DFT results

1. reaction Pt(MeCp)(CH3)2* → Pt(CH3)2* + (MeCp)* on Pt(111): harmonic transition-state theory on r2SCAN+rVV10//rev-vdW-DF2 (remark: the same calculation in rev-vdW-DF2 missed its lab check on barriers) log10 of the forward rate constant in s⁻¹ (200 °C) 9.3, log10 of the forward rate constant in s⁻¹ (300 °C) 10.1, log10 of the forward rate constant in s⁻¹ (400 °C) 10.7, log10 of the backward rate constant in s⁻¹ (300 °C, per site at unit coverages) 4.9
2. Ru(0001) surface reaction step AlH3Cl(s) + RuCl3(s) → RuHCl3(s) + AlH2Cl(s), with (s) denoting an adsorbed surface species: harmonic transition-state theory on optB88-vdW//rev-vdW-DF2 (remark: the same calculation in rev-vdW-DF2 missed its lab check on barriers; only an estimate, as no saddle converged) log10 of the forward rate constant in s⁻¹ (200 °C, per site at unit coverages) 6.0, log10 of the forward rate constant in s⁻¹ (300 °C, per site at unit coverages) 7.1, log10 of the forward rate constant in s⁻¹ (400 °C, per site at unit coverages) 7.8, log10 of the backward rate constant in s⁻¹ (300 °C, per site at unit coverages) 6.3
3. acac(ads) + CH3OH(ads) → Hacac(ads) + CH3O(ads) on Mo(111), Hacac: acetylacetone (enol), acac: acetylacetonate: harmonic transition-state theory on optB88-vdW//rev-vdW-DF2 (remark: the same calculation in rev-vdW-DF2 missed its lab check on barriers; the saddle has no imaginary mode on a rigid slab) log10 of the forward rate constant in s⁻¹ (200 °C, per site at unit coverages) 12.2, log10 of the forward rate constant in s⁻¹ (300 °C, per site at unit coverages) 12.2, log10 of the forward rate constant in s⁻¹ (400 °C, per site at unit coverages) 12.2, log10 of the backward rate constant in s⁻¹ (300 °C, per site at unit coverages) 12.1
4. Al(CH3CH(CH2)CH3)3* decomposition to Al(CH3CH(CH2)CH3)2* and CH3CH(CH2)CH3* on the Al/Ni-terminated (110) surface of NiAl: harmonic transition-state theory on rev-vdW-DF2 (remark: this method missed its lab check on barriers) log10 of the forward rate constant in s⁻¹ (200 °C) 11.7, log10 of the forward rate constant in s⁻¹ (300 °C) 11.8, log10 of the forward rate constant in s⁻¹ (400 °C) 11.9, log10 of the backward rate constant in s⁻¹ (300 °C, per site at unit coverages) 8.0, log10 of the reaction probability per collision from the gas (300 °C) 0.0